Computed values

r²SCAN+rVV10 run on (Sr, Si)-codoped w-AlN with Sr on 8.33% and Si on 8.33% of cation sites, zero external stress, random alloy modelled by one Al₄₀Sr₄Si₄N₄₈ SQS, no domain walls (remark: not checked against measurements) finished: elastic modulus C11 = 336 GPa, elastic modulus C12 = 128 GPa, elastic modulus C13 = 109 GPa, elastic modulus C33 = 339 GPa, elastic modulus C44 = 99 GPa
r²SCAN+rVV10 run on clean Ru(0001), reaction Ru(dmbd)(CO)3 → Ru(dmbd)(CO)2* + CO* (Ru(dmbd)(CO)3 = tricarbonyl(2,3-dimethylbutadiene)ruthenium) at a full inhibitor layer of ethanol (bound by EtOH → C2H5O* + ½ H2; 5.7 per nm²), supercell area of 1.57 nm² (remark: not checked against measurements; from a constrained structure, not a true saddle; the inhibitors move aside, over an unknown barrier; the top may be a constrained point on the way into the layer) finished: transition-state energy referenced to the reactants at infinite separation = 0.73 eV
r²SCAN+rVV10 run on cluster of 2 Rh atoms on Mo(110), lowest-energy geometry found, no chemical reaction with the support (remark: this method missed its lab check) finished: energy gain per atom on clustering of isolated adatoms (positive if clustering is favourable) = 0.03 eV, energy required to detach a single atom from the cluster onto the bare surface as an isolated adatom = 0.06 eV, formation energy per atom with respect to bulk metal = -0.23 eV, average binding energy per atom of the supported cluster, free-atom reference (positive = bound) = 6.02 eV
rev-vdW-DF2 run on gaseous HfC15ClH36N9, the monomer of Hf2(C5H12N3)6Cl2 (C5H12N3 has SMILES CN(C)C(=[N-])N(C)C), from the crystal with space group P-1, 1 formula unit per primitive cell finished: net dipole moment = 6.08 D
HSE06 hybrid DFT run on corundum (aluminum(III) oxide), V_{O}, charge +1, spin 1/2, about C2 symmetry, nucleus: O with 4 Al at 1.84 to 2.01 Å, 1.95 Å from the atom with the most spin, mean of 2 alike finished: oxygen-17 hyperfine interaction tensor eigenvalue closest to zero = -21.9 MHz, principal component of A(¹⁷O) with the second-largest magnitude = -22.0 MHz, ¹⁷O HFC principal value Aii (greatest in magnitude) = -35.1 MHz, core-polarization contribution to the ¹⁷O isotropic hyperfine coupling constant = 2.97 MHz
rev-vdW-DF2 run on AlH₃* → AlH₂* + H* on the Al-terminated θ-CuAl₂(001) surface (remark: this method puts whole depositions too far uphill) finished: reaction energy E_rxn, non-interacting separate adsorbates = 0.17 eV
ωB97M-V/SMD//B3LYP-D4 run on 2nd TS of In-O scission in In₂O₃ wet etching (etchant NH₃, water solvent, cluster model In(OH)₂(H₂O)-OIn(OH)₂(H₂O)), 3 further explicit waters, etchant at 1 mol/L, a path on which the metal first binds the new group; at this point: In-O breaks finished: In–O(leaving group) Wiberg bond index = 0.08, IAO partial charge of the central In = 1.59 e, IAO partial charge of the leaving oxygen atom = -0.92 e
r²SCAN+rVV10 run on bare Co(0001), reaction Hf(NMe2)4 → C8H23HfN4* + H* (by C-H scission; Hf(NMe2)4 = tetrakis(dimethylamido)hafnium) at a full inhibitor layer of ethanol (bound by EtOH → C2H5O* + ½ H2; 5.4 per nm²), 1.47 nm² cell (remark: an unconfirmed saddle; the inhibitors move aside, over an unknown barrier) finished: C–H distance between the reacting atoms in the transition state = 1.71 Å, H–Co distance between the reacting atoms in the transition state = 1.59 Å, C–Co distance between the reacting atoms in the transition state = 2.29 Å
HSE06 (partly with r²SCAN force constants) + T-matrix and Boltzmann transport run on zinc-blende indium monophosphide, O_{P}, charge state +1, free-carrier scattering neglected, defect concentration 1 × 10²⁰ cm⁻³ (remark: the same calculation in r2SCAN missed its lab check on dopants that give free carriers; the defect's scattering is probably a little low; the change in the bonds probably reaches beyond the atoms calculated) finished: ⟨τph-def⁻¹⟩ at 0.5 THz = 0.0040 ns⁻¹, ⟨τph-def⁻¹⟩ at 1 THz = 0.17 ns⁻¹, ⟨τph-def⁻¹⟩ at 1.5 THz = 2.5 ns⁻¹, ⟨τph-def⁻¹⟩ at 2 THz = 17 ns⁻¹, ⟨τph-def⁻¹⟩ at 3 THz = 27 ns⁻¹
RPBE run on Sb substitution for Si at the Σ11 (113)[1-10] symmetric tilt GB in fluorite NiSi₂, one segregated atom for every 0.72 nm² of boundary (remark: not checked against measurements) finished: solute-induced change in the work of separation per solute atom in the Rice-Wang model, solute staying where cleavage leaves it (negative = embrittling) = -0.53 eV
r²SCAN-D4//ωB97X-D3(BJ) run on e + ReOCl → O + ReCl+ + 2e (dissociative ionization, gas phase) (remark: not checked against measurements; includes a large, rough spin-orbit shift) finished: thermochemical threshold Eth(0 K) = 14.79 eV
HISS run on peroxide defect (q = +2) formed by hole self-trapping in amorphous In-Ga oxide with In:Ga = 2:1, on atoms up to a few Å from a valence-band-edge O atom initially bound to Ga at 1.88 Å and to In at 2.09 and 2.55 Å (remark: a learned potential made the glass; not checked against measurements, and a related check on crystals missed; a single hole may be bound too weakly; one site in one model) finished: U_eff = -0.72 eV
ωB97X-D3(BJ) run on gaseous AsBr2⁻, singlet, anion of: arsenic dibromide (remark: a ground state's spin is unsure) finished: ω_1 (harmonic, 3 modes in ascending order) = 91 cm⁻¹, ω_2 (harmonic, 3 modes in ascending order) = 250 cm⁻¹, ω_3 (harmonic, 3 modes in ascending order) = 269 cm⁻¹
PBEsol + defect scattering theory run on Mo₃Si (trimolybdenum silicide) (space group Pm-3n), Si_{Mo} (remark: not checked against measurements) finished: dilute-limit defect resistivity per at.% = 14.5 μΩ cm per at.%
ωB97M-V//r²SCAN+rVV10 with a CCSD(T) cluster correction run on α-cristobalite SiO₂(101) surface with 2.4 trimethylsiloxy groups/nm² and 2.4 OH/nm², etch step (*O)Si(CH3)3 + H2O(g) → *OH + Si(CH3)3(OH)(g) (H2O breaking the last Si-O back bond), cell area 1.63 nm² (remark: not checked against measurements) finished: initial-state adsorption energy E_ads (negative values indicate binding) = -0.74 eV, ΔE_rxn (separated reactants → separated products) = 0.26 eV, reaction energy before product desorption, relative to the separated reactants = -0.59 eV, E_des of the gaseous product = 0.85 eV
transition-state theory on optB88-vdW//r²SCAN+rVV10 run on amorphous Si₃N₄ film surface with NH₂ and NH site densities of 4.3 and 4.3 nm⁻², respectively, butanal adsorbed, A = 1.16 nm², P = 10 Pa (remark: not checked against measurements; one patch of a glass that a learned potential made; the slab has a lower form) finished: lg θeq for molecular adsorption at 250 °C, with no reactions considered = -6.0
PBEsol on rescaled r²SCAN geometries run on Ag (metallic silver) (space group Fm-3m), isolated 0.24 nm thick (111) slab, 1-atomic-layer slab finished: Fermi-level DOS per atom = 0.251 states/(eV atom)
r²SCAN with semicore states run on amorphous InGaZnO4 of low density (5.24 g/cm³), In atom (bonded to 6 O at 2.04 to 2.44 Å), defect-free, quenched sample 4 (remark: such values missed their lab check, which had only other elements; a learned potential made the glass; the sign means little, as η is near 1) finished: ¹¹⁵In NMR quadrupolar coupling parameter C_Q = 364 MHz
DD-r²SCAN run on diamond cubic elemental silicon, Ag_{Si}, lowest-energy configuration for each charge state (remark: the spin is unsure) finished: acceptor level (0/-) above Ev = 0.68 eV, linear pressure coefficient of ε(0/-1) − E_VBM = -11 meV/GPa, pressure dependence of the (0/-1) level depth below EC, d(EC − ET)/dP = -6 meV/GPa [measured: Si (Fd-3m): defect level above the valence band = 0.34 eV (for Ag, 300 K, acceptor)]
ωB97M-V//ωB97X-D3(BJ) run on gas-phase reaction Hf(CH3O)3Cp + cyclo[CH2SiH2CH2SiH2] → Hf(CH2SiH2CH2SiH2(cyclo[CHCHCHCHCH]))(CH3O)3, second reactant: a molecular model of a carbosilane ring of two Si; surface modeled: a low-k organosilicate (remark: another of the model's groups binds in the highest saddle, which may lie too low) finished: quantum tunnelling correction factor at 100 °C from the Eckart model for the highest transition state = 1, quantum tunnelling correction factor at 200 °C from the Eckart model for the highest transition state = 1, quantum tunnelling correction factor at 300 °C from the Eckart model for the highest transition state = 1, quantum tunnelling correction factor at 400 °C from the Eckart model for the highest transition state = 1
PBE0-D3(BJ)//ωB97X-D3(BJ) run on formation of Ir(CH₂CHCH₂)(SiH₂Cl)Cl(CO)₃ from Ir(CH₂CHCH₂)(CO)₃ and SiH₂Cl₂ by gas-phase oxidative addition (remark: the same calculation in ωB97M-V missed its lab check on transition metals' reaction enthalpies) finished: ΔH_rxn at 298 K = 20.9 kJ mol⁻¹
optB88-vdW//rev-vdW-DF2 run on the reaction RhH(PF3)3* → RhH(PF3)2* + PF3* on Al/Rh-terminated RhAl(110) (remark: this method puts whole depositions too far uphill) finished: reaction energy E_rxn, non-interacting separate adsorbates = -0.66 eV
HSE06 hybrid DFT run on a Ga dangling bond (backed by two As and one O) near the interface of Al2O3 on Ga-terminated GaAs(001), 0.5 Å into the GaAs from interface 2, the lower cation-terminated (001) face of GaAs against Al2O3 (remark: one site in one model; this method failed its lab check on Si and SiC) finished: optical (vertical) defect level for charge +1 → 0, referenced to the valence band edge of GaAs = 1.66 eV, energy gained by relaxing the defect in charge state 0 from the geometry of charge state +1 = 0.80 eV, optical (vertical) defect level for charge 0 → +1, referenced to the valence band edge of GaAs = 0.10 eV, energy gained by relaxing the defect in charge state +1 from the geometry of charge state 0 = 0.76 eV, mass-weighted distortion ΔQ (+1/0) = 5.4 amu^½ Å
r2SCAN meta-GGA run on monoclinic gallium sesquioxide, Cᵢ, net spin moment: 0 μB for charge +2, 1 μB for charge +1 (remark: one charge is never the lowest (negative U); such energies were too low in their lab check) finished: vertical photoionisation energy for electron release from charge state +1 = 1.63 eV
RPBE-D3//r²SCAN+rVV10 run on amorphous Si₂N₂O surface (NH₂: 1.7 nm⁻², OH: 3.4 nm⁻², NH: 3.4 nm⁻²) with adsorbed CO, coverage 0.85 per nm², reacted: CH2NO (with NH2 from the surface, on Si) (remark: not checked against measurements; one small patch, and a learned potential made the glass; the surface is metastable, as it has a lower form; other products may be lower) finished: reactive adsorption energy from the gas (negative if exothermic) = -0.34 eV
HISS run on As_In near the Al₂O₃/In-terminated InAs(001) interface, 6.8 Å into the InAs from interface 1, the upper cation-terminated (001) face of InAs against Al2O3, at a site bonded to 4 As (remark: one site in one model; one charge is only metastable; the same calculation in HSE06 missed its lab check) finished: ε(+1/0) − E_VBM, InAs = 0.69 eV
RPBE run on intact Ga–O bond near the amorphous Al₂O₃/amorphous InGaZnO₄ interface, 2.3 Å into the amorphous InGaZnO4 from interface 1, total charge 0, reaction: among the atoms of Ga-O + H2, a step that breaks Ga-O, In-O, In-O, In-O, Zn-O, Zn-O, Zn-O, O-Al and H-H and forms In-O, In-O, Zn-O, Zn-H, Zn-O, O-H and O-Al (remark: one path at one site in one model; a more direct path may be much lower; may include a change elsewhere in the stack; not checked against measurements) finished: TS energy referenced to the separated reactants, neutral site and gas-phase H₂ = 2.05 eV
DFT-LDA run on rutile TiO₂ with 1 Ti replaced by Ge in a supercell of 8 formula units, (001) epilayer with +2% strain along both in-plane directions, space group C2/m, axes as in undistorted rutile, ordered a ≤ b (remark: not checked against measurements) finished: lattice parameter a = 4.623 Å, lattice parameter b = 4.623 Å, cell length c = 2.882 Å, V/f.u. = 30.80 Å³, maximum deviation of the cell angles from 90° = 0.1 °
DFT (PBEsol) run on RuAl (space group Pm-3m), step along [001] on the (110) surface, unreconstructed, one layer high, from the vicinal (210) surface with terraces 6.3 Å wide, second lowest-energy edge termination in PBEsol at midway chemical potentials, whose least coordinated atom is Ru with 8 neighbours, with 0.5 fewer Al atoms per period than the crystal and its terraces would have, for the Al atom with 10 neighbours within 3.09 Å finished: outward displacement from the bulk position normal to the vicinal surface = -0.05 Å, average bond length change relative to bulk = 0.4 %
scalar-relativistic r²SCAN run on an isolated pair of neutral He and Rh atoms, lowest electronic state found, spin-unrestricted (remark: spin-contaminated, so the true ground state's may differ) finished: excess of α over β electrons at an interatomic distance of 1.8 Å = 1
transition-state theory on HSE06-D3(BJ)//r²SCAN+rVV10 run on Si0.5Ge0.5(100)-(2×1), with one H on each dimer atom, etch step (*Si)GeF3 + HF(g) + H2O(g) → *SiH + GeF4(g) + H2O(g) (HF breaking the last Ge-Si back bond, with H2O as the proton's relay; once the site has reacted with 2 HF), at a site where one Ge atom starts bonded to F at 1.72, F at 1.74, F at 1.74, Si at 2.39 Å, 1.22 nm² cell (remark: r2SCAN+rVV10 missed its lab check on barriers; one random arrangement of the alloy) finished: log10 of the surface reaction rate constant in s⁻¹ at 25 °C, from the adsorbed state = -24.3, log10 of the surface reaction rate constant in s⁻¹ at 250 °C, from the adsorbed state = -9.1, log10 of the surface reaction rate constant in s⁻¹ at 600 °C, from the adsorbed state = -0.9
scalar-relativistic r²SCAN run on neutral Co atom interacting with a neutral Ag atom in vacuum, spin-polarized (unrestricted), lowest state found finished: excess of α over β electrons at an interatomic distance of 0.8 Å = 0.00, excess of α over β electrons at an interatomic distance of 0.9 Å = 0.00, excess of α over β electrons at an interatomic distance of 1.2 Å = 2, excess of α over β electrons at an interatomic distance of 1.3 Å = 2, excess of α over β electrons at an interatomic distance of 1.4 Å = 2, excess of α over β electrons at an interatomic distance of 1.5 Å = 2